Simulation summary

MgGeO3 in R3, R3 order with 88% unlike pairs
functional: DFT (PBEsol)
ΔE relative to the R-3 ordered structure (25% unlike pairs): 72.91 meV per atom

NiTiO3 in R32, R32 ordering, 75% unlike pairs
functional: RPA@r2SCAN
ΔE relative to the R-3 ordered structure (25% unlike pairs): 41.41 meV per atom

MgTiO3 in R-3, R-3 ordering, 62% unlike pairs
functional: rSCAN
remark: doubtful: it includes the strain energy of another functional's geometry
ΔE relative to the R-3 ordered structure (25% unlike pairs): 87.23 meV per atom

CdSnO3 in R3c, R3 order with 100% unlike pairs
functional: HSE06 hybrid DFT
remark: doubtful: it includes the strain energy of another functional's geometry
ΔE relative to the R-3 ordered structure (25% unlike pairs): 25.36 meV per atom